Calculated properties

Formula & System & Method & Remark & Result \\
\hline
SiO$_2$ layer on the (001) surface of silicon & Si atom (bonded to 3 Si at 2.28 to 2.33 Å; 2.7 Å from the defect's centre; 2.2 Å into the Si from the interface) at C on Si's site with added H (charge -1; 3.8 Å into the Si from the interface) in a stack & PBEsol ΔSCF on HSE06 geometries & atoms' shifts narrowly missed their lab check; one small model of the interface; the frozen core made Si's shifts 12% too large in test molecules & Si 2p core-level shift relative to the mean binding energy inside defect-free Si -1.42 eV; initial-state part of ΔE$_B$(Si 2p) w.r.t. the mean E$_B$ of interior sites in the Si with the defect absent -1.37 eV; ΔBE(Si 2p), final-state term, w.r.t. mean line inside defect-free Si -0.05 eV \\
nitrided SiO2 on the polar faces of 4H-SiC & Si atom (bonded to 4 O at 1.56 to 1.83 Å; 2.9 Å from the defect's centre; 3.4 Å into the amorphous SiO2 from the interface at the C face (000-1) of 4H-SiC) at an O vacancy (charge +2; 4.3 Å into the amorphous SiO2 from the interface at the C face (000-1) of 4H-SiC) in a stack & HSE06 ΔSCF & atoms' shifts narrowly missed their lab check; one small model of the interface; atoms move off their sites; the frozen core made Si's shifts 12% too large in test molecules & XPS binding-energy shift of Si 2p from the same atom's defect-free value 2.33 eV \\